Computed values

Al (Fm-3m) was studied in DFT-PBEsol, where its density of states within about 0.4 eV of the Fermi level equals 0.406 states/eV per atom. Within DFT-PBE, Ge5Si2C (P3m1, #156) is found to have a density of states within about 0.4 eV of the Fermi level of 0.101 states/eV per atom. Within DFT-PBEsol, the Fe_Co defect (site 2 of 2) in NiCo3Si8 (Fmmm, #69) (site fraction 1/6) is found to have a density of states within about 0.4 eV of the Fermi level of 0.332 states/eV per atom. The Ni_Au defect (next to 12 Au) in Au7Cu (Fm-3m, #225) (x_Ni = 3.57%) was studied in optB88-vdW, where its density of states within about 0.4 eV of the Fermi level equals 0.355 states/eV per atom. Within DFT-PBE, the Bi_Si defect (next to 6 Si, 1 Ti, 3 W and 2 Zr) in TiW2ZrSi4 (Pmm2, #25) (site fraction 1/16) is found to have a density of states within about 0.4 eV of the Fermi level of 0.582 states/eV per atom. Within DFT-r2SCAN, Y substituting for Sr in SrNb3O6 (R3m) (1 in 7) is found to have a density of states within about 0.4 eV of the Fermi level of 0.414 states/eV per atom. The V_Zr^{0} defect in C15 Zn2Zr (Fd-3m, #227) (24-atom host supercell) was studied in DFT (LDA), where its density of states within about 0.4 eV of the Fermi level equals 0.781 states/eV per atom. A15 Nb3Ga (Pm-3n) was studied in DFT-r2SCAN, where its density of states within about 0.4 eV of the Fermi level equals 1.210 states/eV per atom. A (10-10) slab of WN (tungsten mononitride) (P63mc, #186) (thickness t = 10.1 Å) was studied in DFT-PBE, where its density of states within about 0.4 eV of the Fermi level equals 0.620 states/eV per atom. The P_Te defect (site 4 of 4) in ordered W0.5Mo0.5Te2 (P21/m, #11) (x_P = 6.25%) was studied in PBE+D3(BJ), where its density of states within about 0.4 eV of the Fermi level equals 0.323 states/eV per atom. Within DFT-PBEsol, Ga4Al2Sb2PN3 (Pm) is found to have a density of states within about 0.4 eV of the Fermi level of 0.225 states/eV per atom. Within DFT (LDA), hexagonal FeSe (P63/mmc) is found to have a density of states within about 0.4 eV of the Fermi level of 1.219 states/eV per atom, a spin polarisation near the Fermi level of -42.33 % and a largest spin moment on one atom of 2.063 μB. NiCo2IrSi4 (Pm, #6) was studied in DFT-PBEsol, where its density of states within about 0.4 eV of the Fermi level equals 0.381 states/eV per atom. Within DFT-r2SCAN, L12 Pd3Au (Pm-3m) (remark: doubtful) is found to have a density of states within about 0.4 eV of the Fermi level of 1.083 states/eV per atom and an energy of mixing from Pd and Au in the Fm-3m structure of -69.55 meV/atom. Within DFT-PBE, the Bi_Sn defect in SnCu2Mg (P63/mmc, #194) (site fraction 1/6) is found to have a density of states within about 0.4 eV of the Fermi level of 0.301 states/eV per atom. Within DFT-PBE, the V_Fe^{0} defect (next to 8 Fe) in NiPtFe6 (P4/mmm, #123) (32-atom host supercell) is found to have a density of states within about 0.4 eV of the Fermi level of 0.943 states/eV per atom, a spin polarisation near the Fermi level of -66.22 %, a net spin moment of the cell of 68.66 μB and a largest spin moment on one atom of 2.947 μB. Within r2SCAN+D3(BJ), Cu substituting for Au (9-fold site) in RbAu4In6 (P-6m2) (12.5% Cu) is found to have a density of states within about 0.4 eV of the Fermi level of 0.317 states/eV per atom. VNbS4 (Cmmm) was studied in DFT-r2SCAN, where its density of states within about 0.4 eV of the Fermi level equals 0.634 states/eV per atom. A neutral Bi vacancy in NaBi (P4/mmm) (32-atom cell) was studied in DFT-PBE, where its density of states within about 0.4 eV of the Fermi level equals 0.413 states/eV per atom. Hf substituting for Zr in C15 ZrV2 (Fd-3m) (25% Hf) was studied in DFT (LDA), where its density of states within about 0.4 eV of the Fermi level equals 1.675 states/eV per atom. Within DFT-PBE, the Hf_Ta defect in TaVC2 (R-3m, #166) (x_Hf = 14.3%) is found to have a density of states within about 0.4 eV of the Fermi level of 0.435 states/eV per atom. Within DFT-PBEsol, the V_Cu^{0} defect in CuCo (R-3m, #166) (32-atom host supercell) is found to have a density of states within about 0.4 eV of the Fermi level of 1.010 states/eV per atom, a spin polarisation near the Fermi level of -64.74 %, a net spin moment of the cell of 25.11 μB and a largest spin moment on one atom of 1.608 μB. Within DFT-PBE, TiHf2Se6 (P-3m1, #164) is found to have a density of states within about 0.4 eV of the Fermi level of 0.179 states/eV per atom. RbCs2 (Fmmm, #69) was studied in DFT-PBEsol, where its density of states within about 0.4 eV of the Fermi level equals 1.077 states/eV per atom. Cl substituting for S in La4Se3S (Pm-3m) (1 in 4) was studied in DFT-r2SCAN, where its density of states within about 0.4 eV of the Fermi level equals 0.595 states/eV per atom. SnC3Si8 (C222, #21) was studied in DFT-PBEsol, where its density of states within about 0.4 eV of the Fermi level equals 0.139 states/eV per atom and its energy of mixing from SnSi2 and CSi2 in the I41/amd structure equals 161.7 meV/atom. Within DFT-PBEsol, IrSrBaO4 (I4mm, #107) (remark: doubtful) is found to have a density of states within about 0.4 eV of the Fermi level of 0.431 states/eV per atom. Within DFT (LDA), the Ca_Ba^{0} defect in cubic double perovskite OsCaBa2O6 (30-atom host supercell) (remark: doubtful) is found to have a density of states within about 0.4 eV of the Fermi level of 0.570 states/eV per atom. Within DFT-r2SCAN, HfRhSi (P-62m) is found to have a density of states within about 0.4 eV of the Fermi level of 0.490 states/eV per atom. Within DFT-PBE, the In_Al defect in AlRu2Mo (Fm-3m, #225) (site fraction 1/8) is found to have a density of states within about 0.4 eV of the Fermi level of 0.795 states/eV per atom. Within DFT-r2SCAN, the Si_Sb defect in half-Heusler magnesium silver antimonide (site fraction 1/8) is found to have a density of states within about 0.4 eV of the Fermi level of 0.130 states/eV per atom. The N_i^{0} defect in Zr4CN3 (C2/m, #12) (32-atom host supercell) was studied in DFT-PBEsol, where its density of states within about 0.4 eV of the Fermi level equals 0.251 states/eV per atom.